Q: What does r2SCAN give for the (100) surface plane of tetragonal Mg<sub>8</sub>Bi (I4/mmm, tetragonal) (slab thickness = 14.6 Å)?
A: The nearest-neighbor distance averaged over all atoms is 3.132 Å, the slab thickness d between the centres of the outermost atoms is 12.79 Å and the smallest interatomic separation is 3.114 Å.

Task: estimate the r2SCAN result for the (11-20) surface of PtPd2Te6 (R-3) (10.5 Å film).
Answer: nearest-neighbor distance averaged over all atoms 2.662 Å, slab thickness d between the centres of the outermost atoms 9.179 Å and smallest interatomic separation 2.648 Å

Q: What does PBEsol give for a thin (001)-oriented layer of IrNiO<sub>4</sub> (film thickness ~10 Å, plane indexed on the ordered lattice, N replacing the outermost O atoms)?
A: The nearest-neighbor distance averaged over all atoms is 1.843 Å, the thickness between the outermost atoms is 9.135 Å and the first-neighbor distance from a substitutional site to the film's host atoms is 1.753 Å.

Q: What does HSE06 give for the (010) surface of CsPdBr3 (C2/m) (10.7 Å film)?
A: The nearest-neighbor distance averaged over all atoms is 2.682 Å, the slab thickness d between the centres of the outermost atoms is 8.935 Å and the smallest interatomic separation is 2.417 Å.

Task: estimate the r2SCAN result for the (110) surface plane of tetragonal V<sub>2</sub>NiCu (P4/mmm, tetragonal) (slab thickness = 8.8 Å).
Answer: nearest-neighbor distance averaged over all atoms 2.458 Å, slab thickness d between the centres of the outermost atoms 7.013 Å and smallest interatomic separation 2.421 Å

Q: What does r2SCAN give for the (100) surface plane of tetragonal CaPdPtGe<sub>2</sub> (I-4m2, tetragonal) (slab thickness = 6.4 Å)?
A: The nearest-neighbor distance averaged over all atoms is 2.572 Å, the slab thickness d between the centres of the outermost atoms is 4.806 Å and the smallest interatomic separation is 2.401 Å.

Q: What does PBEsol give for the (100) surface of MgMnGe (P4/nmm) (3.8 Å film)?
A: The nearest-neighbor distance averaged over all atoms is 2.502 Å, the slab thickness d between the centres of the outermost atoms is 2.202 Å and the smallest interatomic separation is 2.401 Å.

Task: estimate the HSE06 result for the (11-20) surface plane of trigonal Pb<sub>3</sub>Se<sub>2</sub>Te (P-3m1, trigonal) (slab thickness = 8.8 Å).
Answer: nearest-neighbor distance averaged over all atoms 2.888 Å, slab thickness d between the centres of the outermost atoms 7.061 Å and smallest interatomic separation 2.845 Å

Task: estimate the PBEsol result for the (11-20) surface of SrPuO4 (R-3m) (5.8 Å film).
Answer: nearest-neighbor distance averaged over all atoms 2.083 Å, slab thickness d between the centres of the outermost atoms 4.250 Å and smallest interatomic separation 1.924 Å

Q: What does r2SCAN give for the (110) surface plane of cubic MgIrAgIn (F-43m, cubic) (slab thickness = 6.8 Å)?
A: The nearest-neighbor distance averaged over all atoms is 2.737 Å, the slab thickness d between the centres of the outermost atoms is 4.801 Å and the smallest interatomic separation is 2.639 Å.

Task: estimate the PBEsol result for the (001) surface of MoCo8 (I4/mmm) (7.0 Å film) (remark: doubtful).
Answer: nearest-neighbor distance averaged over all atoms 2.379 Å, slab thickness d between the centres of the outermost atoms 5.197 Å and smallest interatomic separation 2.369 Å

Task: estimate the PBEsol result for the (100) surface plane of tetragonal Mn<sub>2</sub>B (I4/mcm, tetragonal) (slab thickness = 7.5 Å) (remark: doubtful).
Answer: nearest-neighbor distance averaged over all atoms 2.087 Å, slab thickness d between the centres of the outermost atoms 6.587 Å and smallest interatomic separation 2.035 Å